Simulation summary

* amorphous InGaZnO4, O atom (bonded to 2 Ga and 1 Zn; 2.80 Å from the defect) at an O vacancy (charge 0; the missing O was bonded to 1 In and 3 Ga; nearest metals Ga at 1.8 Å, Ga at 2.3 Å, Ga at 2.3 Å, In at 2.4 Å and Ga at 3.6 Å): HSE06 on r2SCAN geometries (remark: such values missed their lab check; a learned potential made the glass; it may ionize in a larger cell) ¹⁷O C_Q 5.45 MHz